1. Nb1 Ta1 W2 [No. 47], neutral V_Nb center, 32-atom simulation cell: PBEsol density of states within about 0.4 eV of the Fermi energy 0.717 states/eV per atom
2. Zr2Ti3Ni2 [C2/m], Au substituting for Ni, 1 in 8: HSE06 density of states within about 0.4 eV of the Fermi energy 0.676 states/eV per atom